Simulation summary

CoPt3V4 (space group P4/mmm); SevenNet-0 (machine-learned potential) (remark: without LO-TO splitting); highest optical phonon frequency at Γ 233 cm⁻¹